With r²SCAN+rVV10, we obtain for a nonpolar o-phase (Pbcn) Hf0.5Zr0.5O2 (111) film with 2 layers of metal ions and vacuum on both sides (4.9 x 5.7 x 5.2 Å reference cell for hkl, interleaved Hf and Zr planes, uncovered surfaces) (remark: not checked against measurements; the film left that phase as it relaxed, and what it became depends on the search) a vertical distance from cation layer 1 to cation layer 2, counted from the surface and averaged over the upper and lower faces of 2.808 Å. Calculations on a freestanding ZrO2 membrane with (011) faces and 12 cation layers, derived from the antipolar orthorhombic Pbca polymorph (Miller indices referred to a 10.1 × 5.3 × 5.1 Å cell, clean surface) with r²SCAN+rVV10 (remark: not checked against measurements) yield a vertical distance from cation layer 1 to cation layer 2, counted from the surface and averaged over the upper and lower faces of 1.644 Å, a vertical distance from cation layer 2 to cation layer 3, counted from the surface and averaged over the upper and lower faces of 1.886 Å, a vertical distance from cation layer 3 to cation layer 4, counted from the surface and averaged over the upper and lower faces of 1.828 Å, a vertical distance from cation layer 4 to cation layer 5, counted from the surface and averaged over the upper and lower faces of 1.831 Å, a vertical distance from cation layer 5 to cation layer 6, counted from the surface and averaged over the upper and lower faces of 1.823 Å and a vertical distance from cation layer 6 to cation layer 7, counted from the surface and averaged over the upper and lower faces of 1.832 Å. Calculations on a free-standing (011) slab of polar orthorhombic (Pca21) HfO2 with 8 cation layers (polar axis: c, adsorbed HF: 3 per face, cell area: 37 Å²) with r²SCAN+rVV10 (remark: not checked against measurements) yield an interplanar spacing of cation planes 1 and 2, indexed from the surface the polarization points toward of 1.657 Å, an interplanar spacing of cation planes 2 and 3, indexed from the surface the polarization points toward of 1.821 Å, an interplanar spacing of cation planes 3 and 4, indexed from the surface the polarization points toward of 1.789 Å, an interplanar spacing of cation planes 4 and 5, indexed from the surface the polarization points toward of 1.802 Å, an interplanar spacing of cation planes 5 and 6, indexed from the surface the polarization points toward of 1.776 Å and an interplanar spacing of cation planes 6 and 7, indexed from the surface the polarization points toward of 1.789 Å.